We ran sX-LDA on a (110) slab of α-lithium magnesium nitride (F$\bar{4}$3m, cubic) (3.5 Å thick) and found that its ionization potential is 3.9 eV.
When a (010) slab of CoPTe (Pca2$_1$, orthorhombic) (17.4 Å thick) is calculated with HSE06, the ionization potential is 5.3 eV.
When an atomically thin sheet of Ge$_2$O$_3$ (R$\bar{3}$, rhombohedral) (thickness of 2 layers) is calculated with r2SCAN, the ionization potential is 6.0 eV.
We ran HSE12 on a (10$\bar{1}$0) slab of Pb$_2$Sn$_2$SeTe$_3$ (R$\bar{3}$m, rhombohedral) (3.8 Å thick) and found that its ionization potential is 4.5 eV.
We ran r2SCAN+SOC on a (110) slab of Cs2 H2 S4 Th1 (P1̄, triclinic) (9.8 Å thin film) and found that its ionization potential is 4.8 eV.
We ran r2SCAN on a (010) slab of GaAlSSe$_2$ (Cc, monoclinic) (23.0 Å thick) and found that its ionization potential is 6.2 eV.
We ran PBEsol on a (11$\bar{2}$0) slab of RbLiSnF$_6$ (P312, trigonal) (8.1 Å thick) and found that its ionization potential is 6.8 eV.
We ran PBEsol on a (001) slab of CoI$_2$O$_6$ (P2$_1$, monoclinic) (9.3 Å thick) and found that its ionization potential is 4.6 eV.
We ran r2SCAN on the (100) surface of Cd5SeTe4 (I-4m2) (6.8 Å film) and found that its ionization potential is 5.5 eV.
We ran PBEsol on a (100) slab of SrSbO$_2$Cl (Cmcm, orthorhombic) (8.5 Å thick) and found that its ionization potential is 5.9 eV.
When a (110) slab of PbClBr (Pnma, orthorhombic) (7.8 Å thick) is calculated with rev-vdW-DF2, the ionization potential is 6.9 eV.
We ran HISS on a neutral W-on-Mo antisite defect in a sheet of WMoSe$_2$Te$_2$ (36-atom host supercell) and found that its ionization potential is 5.4 eV.